{"compound": "AgBSeS", "space_group": "Cc, No. 9", "method": "evGW0@PBEsol", "theoretical VBM–CBM gap [eV]": 2.47}
{"compound": "CrB₄ (chromium tetraboride)", "space_group": "Immm, No. 71", "method": "HSE06", "theoretical VBM–CBM gap [eV]": 0.00}